We ran DD-PBE0 on HSE06 geometries on Al on Hf's site next to a vacancy of O in monoclinic HfO2 (P21/c) (charge +2, spin 1/2, on the O site with 3 Hf at a mean 2.08 Å, about C1 symmetry, nucleus: Hf with 6 O at 2.02 to 2.18 Å, 2.13 Å from the atom with the most spin) (remark: the isotropic part lacks core polarization) and found that its isotropic ¹⁷⁷Hf hyperfine coupling a is -22.1 MHz and its axial ¹⁷⁷Hf hyperfine coupling b (A∥ = a + 2b) is -0.77 MHz.